DFT results

| Compound | Space group | Case | Functional | Average lattice thermal conductivity at 300 K (r2SCAN+rVV10) [W/m·K] | Lattice contribution to the thermal conductivity along the least conducting axis at 300 K, calculated by solving the BTE with the r²SCAN functional [W/m·K] | Ratio of largest to smallest principal lattice thermal conductivity at 300 K from the phonon Boltzmann equation at the r²SCAN level | Average relative linewidth ⟨Γ/ω⟩ at 300 K from the r2SCAN phonon Boltzmann equation [%] | off-diagonal fraction κ$_{OD}$/κ$_L$ at 300 K (BTE, r2SCAN) [%] |
|---|---|---|---|---|---|---|---|---|
| Mg3ZnS4 | Pmn21 | temperature: 300 | Boltzmann equation in r2SCAN+rVV10 | 13.63 | 12.06 | 1.20 | 0.85 | 1.44 |